DFT results

A neutral Sn-on-Si antisite (site 4 of 5) in Sn2Si5C (Pm) (32-atom cell) was studied in HISS, where its density of states within about 0.4 eV of the Fermi level equals 0.162 states/eV per atom.
VSiTe (P4/nmm) was studied in HSE06+D3(BJ), where its density of states within about 0.4 eV of the Fermi level equals 0.403 states/eV per atom.